Computed values

[DFT-r2SCAN] Y2O3 (yttrium oxide) (R-3c, rhombohedral): formation enthalpy = -3.82 eV atom⁻¹ [lab value: Y2O3 (cubic, Ia-3): formation enthalpy -1905 kJ/mol, or -3.949 eV/atom (298 K)]
[DFT-PBE] ScRe (Pm-3m): formation enthalpy = 0.21 eV atom⁻¹
[r2SCAN+rVV10] K2BaPo2 (P-3m1): formation enthalpy = -1.34 eV atom⁻¹
[r2SCAN+rVV10] Cs3Re3S4I4 (Fm-3m, cubic): formation enthalpy = -1.14 eV atom⁻¹
[DFT-r2SCAN] K2ThP2 (P-3m1, trigonal): formation enthalpy = -0.91 eV atom⁻¹
[DFT-r2SCAN] Rh4Ir2P (P4/mmm, tetragonal): formation enthalpy = -0.23 eV atom⁻¹
[optB86b-vdW] La2GeI2 (R-3m, rhombohedral): formation enthalpy = -1.30 eV atom⁻¹
[DFT-r2SCAN] Pd11Tl5 (I4/mmm): formation enthalpy = -0.24 eV atom⁻¹
[r2SCAN+rVV10] ZrGeO4 (I41/a): formation enthalpy = -2.88 eV atom⁻¹
[DFT-r2SCAN] ThScGe4 (Amm2, orthorhombic): formation enthalpy = -0.60 eV atom⁻¹
[DFT-PBE] Ni3TiS5 (P-3m1, trigonal): formation enthalpy = -0.65 eV atom⁻¹
[HSE06+D3] KPb2(CO3)2F (P63/mmc, hexagonal): formation enthalpy = -1.69 eV atom⁻¹
[r2SCAN+rVV10] LiGaSe2 (Pna21): formation enthalpy = -1.04 eV atom⁻¹
[r2SCAN+rVV10] Mg(OH)Br (magnesium hydroxybromide) (Pnma, orthorhombic): formation enthalpy = -1.87 eV atom⁻¹
[r2SCAN+rVV10] CaC6 (P63/mmc), no spin: formation enthalpy = -0.07 eV atom⁻¹
[DFT-r2SCAN] CmCrGe3 (P63/mmc, hexagonal): formation enthalpy = -0.36 eV atom⁻¹